Simulation summary

## single Ge hop across site 21 of non-crystalline SiO2 model G (Si⁴⁺-O-Si⁴⁺ pathway, Si-O-Si = 130°)
PET-MAD (a learned potential) results
energy of formation relative to the atom in the silicon crystal: 3.18 eV
hopping barrier: 0.838 eV

## Si hopping along O-Si⁴⁺-O at a Si(110)/SiO2 interface, model C (around 29: Si-O-Si 155° and 155°) at -4.0% strain
PET-MAD (a learned potential) results
energy of formation relative to the atom in the silicon crystal: 5.55 eV
hopping barrier: 0.638 eV